{"formula": "GaSc3InN5", "sg": "Imm2", "xc": "DFT-r2SCAN", "formation energy [eV/atom]": -1.29}
{"formula": "TiNi5", "sg": "Cmmm", "case": "uniaxial [001] strain of -3%, laterally clamped", "xc": "MEAM (force field)", "remark": "without LO-TO splitting", "highest zone-center phonon frequency [cm-1]": 363}
{"formula": "Pb3SnO6", "sg": "R-3", "case": "+1% uniaxial strain along [11-20]", "xc": "DFT-r2SCAN", "remark": "without LO-TO splitting", "highest zone-center phonon frequency [cm-1]": 663}
{"formula": "Ag2CuRu", "sg": "P4mm", "xc": "SCAN+rVV10", "density of states within about 0.2 eV of the Fermi level [states/eV per atom]": 0.898, "mean Fermi velocity [10⁵ m/s]": 3.612}
{"formula": "Cs2SiCl4Br2", "sg": "I4/mmm", "xc": "r2SCAN+D3(BJ)", "remark": "doubtful: it includes the strain energy of another functional's geometry", "formation energy [eV/atom]": -1.76}
{"formula": "Y3As2Bi", "sg": "P-3m1", "case": "+1.6% biaxial strain in the (0001) plane", "xc": "PET-OMat-S (machine-learned potential)", "lowest optical phonon at the zone centre (negative if imaginary) [cm⁻¹]": 76.92}
{"formula": "La3Zn2", "sg": "Immm", "xc": "DFT-HSE06", "remark": "without LO-TO splitting", "highest zone-center phonon frequency [cm-1]": 130}
{"formula": "HfSn2O6", "sg": "P-31m", "xc": "DFT-PBEsol", "lowest optical phonon at the zone centre (negative if imaginary) [cm⁻¹]": 97.99, "mean electronic relative permittivity": 4.673, "long-wavelength refractive index (mean over directions)": 2.162}
{"formula": "TaSi4GeC4", "sg": "Cm", "xc": "DFT-r2SCAN", "density of states within about 0.2 eV of the Fermi level [states/eV per atom]": 0.268}
{"formula": "hcp Au", "sg": "P63/mmc", "xc": "HSE12s", "remark": "without LO-TO splitting", "highest zone-center phonon frequency [cm-1]": 142}
{"formula": "TiO3", "sg": "R-3m", "xc": "DFT-HSE06", "remark": "doubtful: it includes the strain energy of another functional's geometry", "formation energy [eV/atom]": -1.59}
{"formula": "Ti2PdIn", "sg": "P4/mmm", "xc": "DFT-r2SCAN", "remark": "doubtful: it includes the strain energy of another functional's geometry", "formation energy [eV/atom]": -0.37}